Formula & Space group & System & Method & Remark & Result \\
\hline
PtB & I4/mmm & - & r²SCAN & - & N(E) within ~0.2 eV of E$_{F}$ 0.091 states/eV per atom \\
Y$_{3}$Ru$_{2}$Zn & P4/mmm & - & optB86b-vdW & - & N(E) within ~0.2 eV of E$_{F}$ 0.646 states/eV per atom \\
ScZrTiAl & P4/nmm & (100) surface, 4.2 Å film & r2SCAN+SOC & - & N(E) within ~0.2 eV of E$_{F}$ 1.389 states/eV per atom \\
VNi (1 1 0) & P4/mmm & film thickness 8.8 Å & LDA & - & N(E) within ~0.2 eV of E$_{F}$ 1.297 states/eV per atom \\
ZrCu2Zn & Fm-3m & (110) surface, 10.8 Å film & HSE12s & - & N(E) within ~0.2 eV of E$_{F}$ 0.342 states/eV per atom \\
ScNiSn & F-43m & - & r2SCAN+rVV10 & - & N(E) within ~0.2 eV of E$_{F}$ 0.980 states/eV per atom; Fermi velocity averaged over the Fermi surface 3.140 10⁵ m/s \\
Co$_{2}$PtNi$_{4}$ & Imm2 & - & r2SCAN-L & - & N(E) within ~0.2 eV of E$_{F}$ 1.074 states/eV per atom; electron spin polarization in an energy window around E$_{F}$ -71.14 %; maximum spin magnetic moment on a single atom 1.806 Bohr magnetons \\
Ni$_{2}$CuAl$_{4}$ (0 1 0) & Amm2 & film thickness 4.1 Å & HSE & - & N(E) within ~0.2 eV of E$_{F}$ 0.409 states/eV per atom \\
ordered W$_{0.6}$Mo$_{0.4}$ & R-3m & - & MS-PBEl & - & N(E) within ~0.2 eV of E$_{F}$ 0.471 states/eV per atom \\
BaMn$_{2}$Ge$_{2}$ (1 0 0) & I4/mmm & film thickness 6.0 Å & SOGGA & - & N(E) within ~0.2 eV of E$_{F}$ 0.591 states/eV per atom; electron spin polarization in an energy window around E$_{F}$ 36.82 %; maximum spin magnetic moment on a single atom 2.620 Bohr magnetons \\
BaIrAs$_{2}$ (0 0 1) & Cmcm & film thickness 4.5 Å & SOGGA & - & N(E) within ~0.2 eV of E$_{F}$ 0.523 states/eV per atom \\
Ir$_{2}$Si (0 0 1) & Pnma & film thickness 11.5 Å & r²SCAN & - & N(E) within ~0.2 eV of E$_{F}$ 0.590 states/eV per atom \\
Y$_{2}$SiSe & R-3m & - & HSE & - & N(E) within ~0.2 eV of E$_{F}$ 0.132 states/eV per atom \\
RhNi$_{4}$Cu$_{4}$ & I4/mmm & - & WC & - & N(E) within ~0.2 eV of E$_{F}$ 1.363 states/eV per atom; electron spin polarization in an energy window around E$_{F}$ -17.68 %; maximum spin magnetic moment on a single atom 0.126 Bohr magnetons \\
NbIrB$_{3}$ (0 0 1) & Cmcm & film thickness 7.9 Å & r²SCAN & - & N(E) within ~0.2 eV of E$_{F}$ 0.279 states/eV per atom \\
Zr$_{3}$Ni$_{2}$Si$_{4}$ & C2/m & - & HSE12s & - & N(E) within ~0.2 eV of E$_{F}$ 0.288 states/eV per atom \\
Rh$_{2}$CoSe$_{6}$ (1 1 0) & C2/m & film thickness 10.7 Å & GGA-PBEsol & - & N(E) within ~0.2 eV of E$_{F}$ 0.554 states/eV per atom \\
V$_{7}$Si (1 0 0) & I4/mmm & film thickness 4.2 Å & r²SCAN & - & N(E) within ~0.2 eV of E$_{F}$ 1.055 states/eV per atom \\
AgCuAu$_{2}$Sn$_{2}$ (0 1 0) & Cmme & film thickness 19.9 Å & HSEsol & - & N(E) within ~0.2 eV of E$_{F}$ 0.323 states/eV per atom \\
HfTa$_{2}$Mn$_{3}$ (1 1 0) & P4/mmm & film thickness 4.3 Å & GGA-PBEsol & - & N(E) within ~0.2 eV of E$_{F}$ 1.288 states/eV per atom; electron spin polarization in an energy window around E$_{F}$ -44.18 %; maximum spin magnetic moment on a single atom 1.720 Bohr magnetons \\
ZrAg$_{2}$In (1 1 0) & Fm-3m & film thickness 7.1 Å & rev-vdW-DF2 & - & N(E) within ~0.2 eV of E$_{F}$ 0.699 states/eV per atom \\
MnAgZn & P4/nmm & (110) surface, 5.9 Å film & r²SCAN & - & N(E) within ~0.2 eV of E$_{F}$ 0.516 states/eV per atom \\
Nb$_{2}$Pt & - & (101) surface slab, approx. thickness 12 Å, V instead of the outermost Nb & r²SCAN & - & N(E) within ~0.2 eV of E$_{F}$ 0.931 states/eV per atom; electron spin polarization in an energy window around E$_{F}$ 7.88 %; maximum spin magnetic moment on a single atom 2.381 Bohr magnetons \\
WMoIrAg & - & (001) surface slab, thickness ≈ 10 Å, indices referred to the ordered cell & rev-vdW-DF2 & - & N(E) within ~0.2 eV of E$_{F}$ 1.005 states/eV per atom \\
Hf$_{4}$Mn (1 1 0) & I4/m & film thickness 10.9 Å & vdW-DF-cx & - & N(E) within ~0.2 eV of E$_{F}$ 1.200 states/eV per atom \\
HfZr$_{4}$N (1 1 0) & P-1 & film thickness 3.7 Å & r²SCAN & - & N(E) within ~0.2 eV of E$_{F}$ 1.236 states/eV per atom \\
IrIn$_{2}$O$_{6}$ (0 0 1) & P4$_{2}$/mnm & film thickness 4.9 Å & r²SCAN & - & N(E) within ~0.2 eV of E$_{F}$ 0.180 states/eV per atom; electron spin polarization in an energy window around E$_{F}$ 23.94 %; maximum spin magnetic moment on a single atom 1.173 Bohr magnetons \\
Ta$_{2}$NbIn$_{2}$Se$_{6}$ (10-11) & R32 & film thickness 10.1 Å & GGA-PBEsol & - & N(E) within ~0.2 eV of E$_{F}$ 0.400 states/eV per atom \\
Ti$_{5}$V$_{7}$ (10-10) & P-3m1 & film thickness 12.9 Å & HSE12s & - & N(E) within ~0.2 eV of E$_{F}$ 1.143 states/eV per atom \\
Ti5ZnSb2 & I4/mcm & (100) surface, 10.4 Å film & HSE & - & N(E) within ~0.2 eV of E$_{F}$ 0.658 states/eV per atom \\
Ta$_{2}$C (10-10) & P-31m & film thickness 12.4 Å & r²SCAN & - & N(E) within ~0.2 eV of E$_{F}$ 0.488 states/eV per atom \\
YbPdZn (0 0 1) & Pnma & film thickness 7.8 Å & GGA-PBEsol & doubtful: the average over energy may be far from the value at the Fermi level itself, and can even change the other way & N(E) within ~0.2 eV of E$_{F}$ 2.546 states/eV per atom \\